Simulation summary

formula & space group & case & experiment & functional & remark & result \\
\hline
tetragonal NaInTe$_{2}$ & I$\bar{4}$2d & - & - & GGA-PBEsol & doubtful & mean electronic relative permittivity 6.413; long-wavelength refractive index (mean over directions) 2.532 \\
w-BN & P6$_{3}$mc & +2.4% uniaxial strain parallel to [11$\bar{2}$0] & unstrained BN (wurtzite, P63mc): a = 2.55 Å (300 K), density 3.47 g/cm³ (calculated from X-ray data) & r²SCAN & - & lattice constant a 2.556 Å; lattice constant c 4.207 Å; density 3.418 g/cm³; mean distance to the nearest neighbour 1.561 Å; shortest distance from B to its first shell of neighbours 1.561 Å; longest distance from B to its first shell of neighbours 1.584 Å \\
orthorhombic Au$_{3}$SF$_{2}$ & Immm & +2.4% uniaxial strain parallel to [100] & - & vdW-DF3-opt1 & - & volume 16.9 Å³/atom \\
monoclinic Ba$_{2}$PdPtTe$_{2}$ & Pc & - & - & GGA-PBEsol & - & density 8.160 g/cm³; mean distance to the nearest neighbour 2.932 Å; lattice constant a 6.497 Å; lattice constant b 6.498 Å; lattice constant c 8.650 Å; β of the conventional cell 112.1 ° \\
cubic HfZrMoIr & F$\bar{4}$3m & - & - & GGA-PBEsol & - & volume 17.3 Å³/atom \\
orthorhombic Ca$_{2}$PtO$_{4}$ & Pbam & - & - & GGA-PBEsol & without LO-TO splitting & highest zone-center phonon 591 cm-1 \\
monoclinic Mn$_{2}$FeCo$_{3}$Si$_{6}$ & C2/m & - & - & LDA & doubtful: it includes the strain energy of another functional's geometry & energy of mixing from MnCoSi2 and FeCoSi2 in the P4/mmm structure -6.135 meV/atom \\
CaCo2O6 & P-31m & +2.25% uniaxial strain along [11-20] & - & HSE12s & - & largest spin moment on one atom 1.063 μB; uniaxial stress, positive in tension 3.941 GPa \\
monoclinic BeZn$_{3}$Se$_{4}$ & Pm & - & - & r²SCAN & - & volume 21.3 Å³/atom \\
cubic W$_{6}$PtAg & Pm$\bar{3}$ & - & - & PET-OMAD-S (machine-learned potential) & - & longitudinal speed of sound in a polycrystal 4.582 km/s; transverse speed of sound in a polycrystal 2.067 km/s; elastic Debye temperature 277.8 K \\
triclinic Sn$_{3}$GeRuP$_{4}$ & P1 & - & - & PET-MAD-S 1.6 (machine-learned potential) & - & volume 21.1 Å³/atom \\
monoclinic RbNaZnS$_{2}$ & C2/c & - & - & BEEF-vdW & without LO-TO splitting & highest zone-center phonon 306 cm-1 \\